Within MACE-MPA-0 (machine-learned potential), Ta2VC2Si (I4mm) (remark: without LO-TO splitting) is found to have a highest Γ-point phonon frequency of 573 cm^-1.

As measured, Si3N4 (amorphous) has an electron mass of 0.5 m_e (film, approximate value). α-Si3N4 (P31c) (-0.5% isotropic strain within the (0001) plane) was studied in GFN1-xTB (tight binding), where its me* equals 0.87 m0.

Within PET-OMAD-S (machine-learned potential), Y3Sc2InSb6 (P3m1) is found to have a bulk modulus of 62 GPa.

Within PBE, TiCo4Ni3Si4 (Pm) is found to have a cell volume per atom of 11.3 Å3/atom.

In experiments on HgS (P3121), the band gap is 2.0 eV (red form). wurtzite HgS was studied in PBEsol0, where its calculated minimum direct band gap equals 0.904 eV.

Within GFN1-xTB (tight binding), Bi3SbTe6 (Cm) (+2% isotropic strain within the (100) plane) is found to have a cell volume per atom of 30.6 Å3/atom.

SrNi2Ge2 (I4/mmm) was studied in PET-OMat-S (machine-learned potential), where its cell volume per atom equals 18.1 Å3/atom.

Within PBEsol, MnTe (P63/mmc) (-1.5% isotropic strain within the (0001) plane) is found to have a magnetic moment of 0.00 Bohr magnetons per atom.

Ni3Au5 (P4mm) was studied in PET-OMat-S (machine-learned potential), where its bulk modulus equals 152 GPa.

GaHg (P213) (-1% uniaxial strain along [001]) was studied in PBE, where its mass density equals 9.643 g/cm³, its average nearest-neighbour interatomic distance equals 2.962 Å, its shortest bond length from Ga to its first coordination sphere equals 2.962 Å, its maximum distance from Ga to its first-shell neighbors equals 3.559 Å and its average strain perpendicular to the loading direction equals 0.545 %.

Sr2ZrTiO6 (Fm-3m) (-1% isotropic strain within the (111) plane) was studied in PBEsol, where its cell volume per atom equals 12.7 Å3/atom.

Within PBE, YAl5N6 (P3m1) (+4.5% biaxial strain in the (11-20) plane, other dimensions held) is found to have an average nearest-neighbour interatomic distance of 1.995 Å, a shortest bond length from Y to its first coordination sphere of 2.161 Å and a maximum distance from Y to its first-shell neighbors of 2.471 Å.

Si6Ge5C (Cm) was studied in r²SCAN, where its shortest bond length from Si to its first coordination sphere equals 1.970 Å and its maximum distance from Si to its first-shell neighbors equals 2.351 Å.

Measurements on NiSb (NiAs type, P63/mmc) find a formation enthalpy of -66.2 kJ/mol (298 K). NiSb (F-43m) was studied in PW91, where its enthalpy of formation equals 0.16 eV/atom.

Ga3AlSbPAs2 (Pm) (+0.75% isotropic strain within the (001) plane) was studied in PBEsol (remark: doubtful), where its harmonic average of the effective mass of holes over crystal directions equals 0.290 m0.

W3CP2 (R32) (on the lattice of Ta3CP2) was studied in PBEsol, where its bulk modulus equals 194 GPa.

ReMoO6 (P4/mmm) (-2% biaxial strain in the (001) plane) was studied in PBEsol, where its cell length a equals 3.700 Å, its unit-cell parameter c equals 7.588 Å, its mass density equals 6.043 g/cm³, its average nearest-neighbour interatomic distance equals 1.855 Å, its shortest bond length from Mo to its first coordination sphere equals 1.850 Å and its maximum distance from Mo to its first-shell neighbors equals 1.924 Å.

SnF4 (I4/mmm) (+0.8% biaxial strain in the (001) plane) was studied in HSE06@PBE, where its calculated bandgap equals 5.50 eV.

PtAl2 (I4/mmm) was studied in PBE, where its min. optical phonon freq. at Γ (imag. as negative) equals 146.9 cm^-1.

SbBPAs (R3m) was studied in PET-OMAD-S (machine-learned potential), where its enthalpy of formation equals 0.24 eV/atom.

Hf2ZrO6 (Immm) was studied in mBJ (remark: doubtful), where its me* equals 1.45 m0.

AuBiCl4 (Cmmm) was studied in PBE+D3(BJ), where its cell volume per atom equals 28.8 Å3/atom.

Within r2SCAN+D3(BJ), Al2B4N5P (P3m1) (at a pressure of 1.5 GPa) is found to have a calculated bandgap of 0.67 eV.

Within GLLB-SC, NaLiNb2O6 (R3) is found to have a harmonic average of the effective mass of holes over crystal directions of 3.555 m0.